First-principles data

## LaNiCoSn2 (space group P4/nmm)
LDA results
magnetic moment: 0.12 μB/atom

## ε-Pu (space group Im-3m, No. 229)
vdW-DF-cx results
remark: not the ground state
magnetic moment: 5.68 μB/atom

## Hf3VCo4 (space group P4/mmm, No. 123), +2% (001) biaxial strain, out-of-plane dimension fixed
PBEsol results
magnetic moment: 0.57 μB/atom

## CoRu5Sn6 (space group C2/m, No. 12)
PBEsol results
remark: doubtful
magnetic moment: 0.20 μB/atom

## CaIrRhO6 (space group P-31m), on the lattice of SrIrRhO6
SOGGA results
magnetic moment: 0.23 μB/atom

## Ta3FePt (space group Cmme, No. 67)
PBEsol results
magnetic moment: 0.36 μB/atom

## Ta2CrGe3C6 (space group P3m1, No. 156)
MGGAC results
magnetic moment: 0.22 μB/atom

## Mn2Co2Al7 (space group C2/m)
PBEsol results
remark: doubtful: this method may have relaxed the cell to another structure than the given one
magnetic moment: 0.02 μB/atom

## Mo2InGaO8 (space group Imm2, No. 44), under 2.5 GPa
HSE06 results
magnetic moment: 0.17 μB/atom

## La2Mn2O5 (space group Pbam, No. 55), strained +1.5% in shear between [001] and [010]
PBEsol results
magnetic moment: 0.80 μB/atom

## CrZrN2 (space group C2/m), spins up-up-down
SOGGA results
magnetic moment: 0.20 μB/atom

## La2MnCo3P4 (space group P-4m2, No. 115), keeping the La2MnIr3P4 lattice
LDA results
magnetic moment: 0.22 μB/atom

## TaMnNi2 (space group I4/mmm, No. 139), keeping the TaMnPt2 lattice
BEEF-vdW results
magnetic moment: 0.73 μB/atom

## Ti2ZrMoS8 (space group P2/m, No. 10)
LDA results
magnetic moment: 0.00 μB/atom

## FeSbO4 (space group I41md)
SCAN+rVV10 results
remark: doubtful: a missing or small moment may come from starting with too little spin, or none
magnetic moment: 0.50 μB/atom

## C8H28F6N2O4V2 (space group P-1, No. 2), under 1 GPa
r²SCAN+D3(BJ)+SOC results
magnetic moment: 0.04 μB/atom

## FePd4Au (space group Pmmm, No. 47), +−+− spin arrangement
r²SCAN results
magnetic moment: 0.00 μB/atom

## beta-MnO2 (space group P4_2/mnm, No. 136), biaxial ε∥ = +1.5%, (001) plane
PBEsol results
magnetic moment: 0.00 μB/atom

## Fe7Co5PtNi (space group P4mm)
r²SCAN results
magnetic moment: 2.19 μB/atom

## Fe2CoB2 (space group Immm, No. 71), under 5 GPa
PBEsol results
magnetic moment: 0.74 μB/atom

## Fe3AlSn2 (space group P6/mmm, No. 191)
AM05+SOC results
magnetic moment: 0.82 μB/atom

## GdZnSi (space group P-6m2, No. 187)
HSE06 results
magnetic moment: 2.43 μB/atom

## Fe6SnGe (space group P4/mmm, No. 123), keeping the Fe6GaGe lattice
PBEsol results
magnetic moment: 1.55 μB/atom

## FeB (space group Pnma, No. 62), +−+− spin arrangement
LDA results
magnetic moment: 0.00 μB/atom
lab value: FeB (FeB type, Pnma): saturation moment per atom 0.56 μB (bulk magnetic measurements)